Simulation summary

crystal	space group	method	result
Na8VP4	No. 227	r²SCAN	site moments (V) 1.06 μB; site moments (P) -0.05 μB
Sr5Ga2Sn	No. 140	r²SCAN	site moments (Ga) 0.04 μB
V5Mn4Fe	No. 123	r²SCAN	site moments (Fe) 2.62 μB
Sr2InWO6	P21/c	r²SCAN+U	site moments (W) 0.44 μB
anti-Th3P4-type La4Bi3	-	r²SCAN+rVV10	site moments (La) 0.28 μB
Fe2Pt9Au	No. 123	r²SCAN	site moments (Fe) 3.56 μB
HfTaC	P3m1	r²SCAN	site moments (Hf) 0.04 μB; site moments (Ta) 0.06 μB
NiAuF6	No. 15	r²SCAN+U	site moments (Ni) 1.66 μB; site moments (Au) -0.37 μB
MnNbSe4	No. 12	r²SCAN+rVV10	site moments (Mn) 3.64 μB; site moments (Nb) 0.37 μB
K2SrPuBr6	No. 14	r²SCAN+U	site moments (Pu) 5.60 μB
FeCo3	No. 194	r²SCAN	site moments (Fe) 2.94 μB; site moments (Co) 1.92 μB
Ag2PbMnBr8	No. 10	r²SCAN+U+rVV10	site moments (Ag) -0.22 μB; site moments (Mn) 4.48 μB